* AsNb (No. 62): r²SCAN L* (CIELAB colour) 75, CIE 1976 a* coordinate 0.00, b* value 2, C* (CIELAB color) 2
* Hf$_6$InN (No. 148): r²SCAN L* (CIELAB colour) 76, CIE 1976 a* coordinate 1, b* value 4, C* (CIELAB color) 4
* Al$_6$Ba$_2$Ga$_3$ (No. 189): r²SCAN L* (CIELAB colour) 82, CIE 1976 a* coordinate 3, b* value -3, C* (CIELAB color) 4
* B$_2$IrRhSr (No. 119): r²SCAN L* (CIELAB colour) 67, CIE 1976 a* coordinate 1, b* value 2, C* (CIELAB color) 2
* AuPd$_2$Y$_6$ (No. 71): r²SCAN L* (CIELAB colour) 80, CIE 1976 a* coordinate 0.00, b* value 4, C* (CIELAB color) 4
* Se$_7$Y$_5$ (No. 12): r2SCAN+rVV10 L* (CIELAB colour) 52, CIE 1976 a* coordinate -1, b* value -9, C* (CIELAB color) 9
* BrHPaSe (No. 160): r2SCAN+rVV10 L* (CIELAB colour) 54, CIE 1976 a* coordinate 0.00, b* value -8, C* (CIELAB color) 8
* Sr2Pd4AuAs3 (P-4m2): r²SCAN L* (CIELAB colour) 75, CIE 1976 a* coordinate 0.00, b* value 10, C* (CIELAB color) 10
* NbPd$_{15}$Zn$_4$ (No. 123): r²SCAN L* (CIELAB colour) 83, CIE 1976 a* coordinate -1, b* value 5, C* (CIELAB color) 5
* VRhIr4 (Cmmm): r²SCAN L* (CIELAB colour) 88, CIE 1976 a* coordinate 0.00, b* value -1, C* (CIELAB color) 1
* Mg2Ag4Zn3 (C2/m): r²SCAN L* (CIELAB colour) 83, CIE 1976 a* coordinate 8, b* value -3, C* (CIELAB color) 8
* AuGaZn$_2$ (No. 11): r²SCAN L* (CIELAB colour) 87, CIE 1976 a* coordinate 0.00, b* value -2, C* (CIELAB color) 2
* Nb$_{14}$SnTi (No. 123): r²SCAN L* (CIELAB colour) 79, CIE 1976 a* coordinate 5, b* value 2, C* (CIELAB color) 6
* ErPtGa (Pnma): r²SCAN L* (CIELAB colour) 74, CIE 1976 a* coordinate 1, b* value 7, C* (CIELAB color) 7
* YbGaGe (P63/mmc): r²SCAN L* (CIELAB colour) 76, CIE 1976 a* coordinate 2, b* value -1, C* (CIELAB color) 2
* NiZrSe2 (P2/m): r²SCAN L* (CIELAB colour) 70, CIE 1976 a* coordinate 4, b* value -2, C* (CIELAB color) 4
* MgNi4Cu (F-43m): r²SCAN L* (CIELAB colour) 81, CIE 1976 a* coordinate 4, b* value 3, C* (CIELAB color) 5
* Ta2MoSi2 (P4/mbm): r²SCAN L* (CIELAB colour) 76, CIE 1976 a* coordinate 1, b* value 2, C* (CIELAB color) 2
* GeLaZn$_3$ (No. 63): r²SCAN L* (CIELAB colour) 78, CIE 1976 a* coordinate 0.00, b* value -1, C* (CIELAB color) 1
* N$_4$TaTi$_4$ (No. 87): r²SCAN L* (CIELAB colour) 85, CIE 1976 a* coordinate 0.00, b* value 6, C* (CIELAB color) 6
* C$_2$MoSc (No. 194): r²SCAN L* (CIELAB colour) 73, CIE 1976 a* coordinate 1, b* value 5, C* (CIELAB color) 5
* Ca4AuGa (C2/c): r²SCAN L* (CIELAB colour) 84, CIE 1976 a* coordinate 1, b* value 7, C* (CIELAB color) 7
* CoNiPt4 (P4/mmm): r²SCAN L* (CIELAB colour) 87, CIE 1976 a* coordinate 0.00, b* value 3, C* (CIELAB color) 3
* LaPt (No. 62): r²SCAN L* (CIELAB colour) 73, CIE 1976 a* coordinate -4, b* value -2, C* (CIELAB color) 4
* Sr2Ni4InSn3 (P-4m2): r²SCAN L* (CIELAB colour) 77, CIE 1976 a* coordinate 4, b* value 10, C* (CIELAB color) 11
* CaNi$_3$Sc$_2$ (No. 123): r²SCAN L* (CIELAB colour) 71, CIE 1976 a* coordinate 4, b* value 4, C* (CIELAB color) 6
* Ca$_2$Ga$_3$Rh$_2$ (No. 12): r²SCAN L* (CIELAB colour) 74, CIE 1976 a* coordinate 3, b* value 2, C* (CIELAB color) 4
* CuFe$_4$Ti$_5$ (No. 123): r²SCAN L* (CIELAB colour) 77, CIE 1976 a* coordinate 2, b* value 1, C* (CIELAB color) 2
* Pt5CuAg2 (I4/mmm): r²SCAN L* (CIELAB colour) 86, CIE 1976 a* coordinate 0.00, b* value 4, C* (CIELAB color) 4
* NiAgZn2 (R-3m): r²SCAN L* (CIELAB colour) 78, CIE 1976 a* coordinate 5, b* value -4, C* (CIELAB color) 7
* Dy3PbC (Pm-3m): r²SCAN L* (CIELAB colour) 74, CIE 1976 a* coordinate 0.00, b* value 9, C* (CIELAB color) 9
* NpNi2 (Fd-3m): r²SCAN L* (CIELAB colour) 80, CIE 1976 a* coordinate 1, b* value -1, C* (CIELAB color) 2